## orthorhombic (Pca2_1) HfO₂(001) ferroelectric capacitor with Mo(110) electrodes at zero bias, 8 cation planes thick, bcc Mo strained to fit the film, abrupt single-domain model, polarization counted from cubic fluorite, with 1 O added for each outermost cation at its top interface, polarized toward the top interface, planes counted from the interface that the polarization points away from
r2SCAN+rVV10 results
remark: not checked against measurements
plane-resolved DOS at E = E_F in cation plane no. 7: 0.0030 per eV per cation
plane-resolved DOS at E = E_F in cation plane no. 8: 0.047 per eV per cation